## Cs<sub>2</sub>BaZnCdS<sub>4</sub> (Cm)
B1WC results
remark: doubtful: it includes the strain energy of another functional's geometry
energy of mixing from Cs2BaZn2S4 and Cs2BaCd2S4 in the C2/m structure: 9.264 meV/atom